DFT results

Within r2SCAN meta-GGA, Mg2Rh2Si (space group P4/mbm) is found to have a reflectance (450 nm) of 46 %, a reflectance (550 nm) of 50 %, a reflectance (633 nm) of 52 % and a reflectance (650 nm) of 52 %.

HfZr2Cu3Al3 (space group Amm2) was studied in r2SCAN meta-GGA, where its reflectance (450 nm) equals 54 %, its reflectance (550 nm) equals 56 %, its reflectance (633 nm) equals 53 % and its reflectance (650 nm) equals 53 %.

La3Al2O7 (space group I4/mmm) was studied in r2SCAN meta-GGA, where its reflectance (450 nm) equals 14 %, its reflectance (550 nm) equals 10 %, its reflectance (633 nm) equals 12 % and its reflectance (650 nm) equals 13 %.

La2Pd2Pt6Sb (space group Amm2) was studied in r2SCAN meta-GGA, where its reflectance (450 nm) equals 52 %, its reflectance (550 nm) equals 55 %, its reflectance (633 nm) equals 59 % and its reflectance (650 nm) equals 60 %.

Within r2SCAN meta-GGA, Ti6Be23 (space group Fm-3m) is found to have a reflectance (450 nm) of 56 %, a reflectance (550 nm) of 53 %, a reflectance (633 nm) of 55 % and a reflectance (650 nm) of 55 %.

HfTi2Ru (space group Immm) was studied in r2SCAN meta-GGA, where its reflectance (450 nm) equals 56 %, its reflectance (550 nm) equals 56 %, its reflectance (633 nm) equals 57 % and its reflectance (650 nm) equals 58 %.

Sr2Ca5Sn3N2 (space group Cmmm) was studied in r2SCAN meta-GGA, where its reflectance (450 nm) equals 42 %, its reflectance (550 nm) equals 38 %, its reflectance (633 nm) equals 41 % and its reflectance (650 nm) equals 41 %.

Within r2SCAN meta-GGA, MgFe2Rh4Al (space group P4/mmm) is found to have a reflectance (450 nm) of 60 %, a reflectance (550 nm) of 58 %, a reflectance (633 nm) of 58 % and a reflectance (650 nm) of 58 %.

Sr2CuGe2Si (space group Fmmm) was studied in r2SCAN meta-GGA, where its reflectance (450 nm) equals 45 %, its reflectance (550 nm) equals 43 %, its reflectance (633 nm) equals 42 % and its reflectance (650 nm) equals 41 %.

Within r2SCAN meta-GGA, Rh2PdSn (space group I4/mmm) is found to have a reflectance (450 nm) of 52 %, a reflectance (550 nm) of 61 %, a reflectance (633 nm) of 65 % and a reflectance (650 nm) of 65 %.

Y3Sc (space group Imm2) was studied in r2SCAN meta-GGA, where its reflectance (450 nm) equals 57 %, its reflectance (550 nm) equals 54 %, its reflectance (633 nm) equals 54 % and its reflectance (650 nm) equals 53 %.

Pd5Bi4 (space group I4/m) was studied in r2SCAN meta-GGA, where its reflectance (450 nm) equals 57 %, its reflectance (550 nm) equals 61 %, its reflectance (633 nm) equals 62 % and its reflectance (650 nm) equals 63 %.

LaPtAgAl5 (space group Imm2) was studied in r2SCAN meta-GGA, where its reflectance (450 nm) equals 60 %, its reflectance (550 nm) equals 61 %, its reflectance (633 nm) equals 58 % and its reflectance (650 nm) equals 58 %.

Within r2SCAN meta-GGA, ZnInGa6 (space group P4/mmm) is found to have a reflectance (450 nm) of 93 %, a reflectance (550 nm) of 93 %, a reflectance (633 nm) of 93 % and a reflectance (650 nm) of 93 %.

ScMg2Zr (space group P4/mmm) was studied in r2SCAN meta-GGA, where its reflectance (450 nm) equals 63 %, its reflectance (550 nm) equals 62 %, its reflectance (633 nm) equals 60 % and its reflectance (650 nm) equals 59 %.

Ba3PdGa3 (space group Cmcm) was studied in r2SCAN meta-GGA, where its reflectance (450 nm) equals 46 %, its reflectance (550 nm) equals 50 %, its reflectance (633 nm) equals 47 % and its reflectance (650 nm) equals 47 %.

Within r2SCAN meta-GGA, Sr3In4Sn4 (space group Immm) is found to have a reflectance (450 nm) of 60 %, a reflectance (550 nm) of 58 %, a reflectance (633 nm) of 60 % and a reflectance (650 nm) of 61 %.

Within r2SCAN meta-GGA, Nb2Ga3 (space group P4/m) is found to have a reflectance (450 nm) of 46 %, a reflectance (550 nm) of 50 %, a reflectance (633 nm) of 53 % and a reflectance (650 nm) of 53 %.

Ni2CuSn (space group Pmmn) was studied in r2SCAN meta-GGA, where its reflectance (450 nm) equals 43 %, its reflectance (550 nm) equals 49 %, its reflectance (633 nm) equals 52 % and its reflectance (650 nm) equals 53 %.

Y4PtSn8 (space group Pmm2) was studied in r2SCAN meta-GGA, where its reflectance (450 nm) equals 53 %, its reflectance (550 nm) equals 55 %, its reflectance (633 nm) equals 55 % and its reflectance (650 nm) equals 54 %.

ZrPdCu2 (space group Cmcm) was studied in r2SCAN meta-GGA, where its reflectance (450 nm) equals 53 %, its reflectance (550 nm) equals 56 %, its reflectance (633 nm) equals 54 % and its reflectance (650 nm) equals 53 %.

Within r2SCAN meta-GGA, HfTa4Fe5 (space group P4/mmm) is found to have a reflectance (450 nm) of 53 %, a reflectance (550 nm) of 53 %, a reflectance (633 nm) of 53 % and a reflectance (650 nm) of 53 %.

Sc2Ni3Si2 (space group Pbam) was studied in r2SCAN meta-GGA, where its reflectance (450 nm) equals 48 %, its reflectance (550 nm) equals 53 %, its reflectance (633 nm) equals 56 % and its reflectance (650 nm) equals 56 %.

Ag2Zn4Al3 (space group C2/m) was studied in r2SCAN meta-GGA, where its reflectance (450 nm) equals 80 %, its reflectance (550 nm) equals 78 %, its reflectance (633 nm) equals 78 % and its reflectance (650 nm) equals 78 %.

SrCu5P2 (space group Immm) was studied in r2SCAN meta-GGA, where its reflectance (450 nm) equals 40 %, its reflectance (550 nm) equals 32 %, its reflectance (633 nm) equals 25 % and its reflectance (650 nm) equals 25 %.

Zr6InBi (space group Amm2) was studied in r2SCAN meta-GGA, where its reflectance (450 nm) equals 50 %, its reflectance (550 nm) equals 54 %, its reflectance (633 nm) equals 54 % and its reflectance (650 nm) equals 54 %.

Within r2SCAN meta-GGA, Zr3Ni7P4 (space group C2/m) is found to have a reflectance (450 nm) of 47 %, a reflectance (550 nm) of 50 %, a reflectance (633 nm) of 51 % and a reflectance (650 nm) of 51 %.

Within r2SCAN meta-GGA, La2Au5Zn5 (space group Pmmm) is found to have a reflectance (450 nm) of 50 %, a reflectance (550 nm) of 66 %, a reflectance (633 nm) of 67 % and a reflectance (650 nm) of 67 %.

Within r2SCAN meta-GGA, CaLa2Pd3 (space group P4/mmm) is found to have a reflectance (450 nm) of 46 %, a reflectance (550 nm) of 52 %, a reflectance (633 nm) of 54 % and a reflectance (650 nm) of 54 %.

ScZn2Si (space group P4/mmm) was studied in r2SCAN meta-GGA, where its reflectance (450 nm) equals 63 %, its reflectance (550 nm) equals 63 %, its reflectance (633 nm) equals 58 % and its reflectance (650 nm) equals 57 %.

Within r2SCAN meta-GGA, U2PH2S (space group P-3m1) is found to have a reflectance (450 nm) of 36 %, a reflectance (550 nm) of 31 %, a reflectance (633 nm) of 24 % and a reflectance (650 nm) of 25 %.

Ca4Pd3Zn (space group Pmm2) was studied in r2SCAN meta-GGA, where its reflectance (450 nm) equals 48 %, its reflectance (550 nm) equals 58 %, its reflectance (633 nm) equals 59 % and its reflectance (650 nm) equals 60 %.